{"compound": "orthorhombic SrSnO3", "space_group": "Pnma", "method": "r²SCAN", "remark": "without LO-TO splitting", "highest phonon wavenumber at q = 0 (without LO–TO splitting) [1/cm]": 750}